crystal; space group; method; mean atomic volume [Å3/atom]
Al3GaP4; P-43m; PBE; 20.9
CdMg2O12Sn4Zn; Pm; SevenNet-0 (machine-learned potential); 11.8
cubic aluminum phosphide; -; PET-OMAD-S+D3(BJ) (machine-learned potential); 20.0
AsGaIn2P2; Cm; MACE-MPA-0 (machine-learned potential); 25.6